DFT results

| crystal | space group | case | functional | result |
|---|---|---|---|---|
| orthorhombic TiTaW₂(010) surface | Cmm2, orthorhombic | 9.2 Å slab | DFT-PBE | density of states within about 0.2 eV of the Fermi energy 1.313 states/eV per atom |
| rhombohedral Sc₂Se₂Te | R3m, rhombohedral | - | rev-vdW-DF2 | E_f -1.52 eV/atom |
| tetragonal ordered Cd₀.₆Hg₀.₄Se(100) surface | I4̄m2, tetragonal | 4.3 Å slab | DFT-PBEsol | IP 5.54 eV |
| rhombohedral KNbO₃ | R3m, rhombohedral | neutral Va_O, supercell size: 35 atoms | DFT-PBE | maximum atomic displacement in the host lattice 0.376 Å |